DFT results

MoSe2 on WTeSe
functional: r2SCAN+rVV10 with HSE06 band edges
remark: this method failed a lab check: barrier for holes
valence band step from MoSe<sub>2</sub> to WTeSe: 0.212 eV

WSSe/PtSSe van der Waals heterostructure
functional: r2SCAN+rVV10 with HSE06 band edges
remark: this method failed a lab check: barrier for holes
valence band step from WSSe to PtSSe: -0.744 eV

PtTeSe on WS2
functional: r2SCAN+rVV10 with HSE06 band edges
remark: this method failed a lab check: barrier for holes
valence band step from PtTeSe to WS<sub>2</sub>: -0.206 eV